Computed values

| formula | symmetry | theory | V/N [Å³ per atom] |
|---|---|---|---|
| MoO2Cl2 | Cc, no. 9 | DFT-r2SCAN | 22.0 |
| Cu2AlO2 (copper aluminum oxide) | P-3m1, no. 164 | DFT-r2SCAN | 10.3 |